{"compound": "an As vacancy near the interface of Al2O3 on cation-terminated In0.5Ga0.5As(001)", "system": "7.9 Å into the In0.5Ga0.5As from interface 1, the upper cation-terminated (001) face of In0.5Ga0.5As against Al2O3, at a site bonded to 2 Ga + 2 In", "method": "HSE06 hybrid DFT", "remark": "one site in one model; one charge is only metastable; not converged with the cell's size; this method missed its lab check; includes rebonding", "vertical level above valence band of In0.5Ga0.5As (charge -1 to -2) [eV]": 1.56, "relaxation energy after the vertical transition (charge -1 to -2) [eV]": 0.41, "vertical level above valence band of In0.5Ga0.5As (charge -2 to -1) [eV]": 0.67, "relaxation energy after the vertical transition (charge -2 to -1) [eV]": 0.48, "mass-weighted displacement ΔQ between the charge states (-1/-2) [amu^½ Å]": 8.3}
{"compound": "phosphorus vacancy in the vicinity of the interface between a pseudomorphic In0.5Ga0.5As layer and InP(001)", "system": "2.3 Å inside the InP layer from interface no. 1, 4-fold In coordination", "method": "HSE06 hybrid DFT", "remark": "one site in one model; one charge is only metastable; this method missed its lab check", "vertical level above valence band of In0.5Ga0.5As (charge +1 to 0) [eV]": 1.10, "relaxation energy after the vertical transition (charge +1 to 0) [eV]": 0.44, "vertical level above valence band of In0.5Ga0.5As (charge 0 to +1) [eV]": 0.32, "relaxation energy after the vertical transition (charge 0 to +1) [eV]": 0.34, "mass-weighted displacement ΔQ between the charge states (+1/0) [amu^½ Å]": 8.9}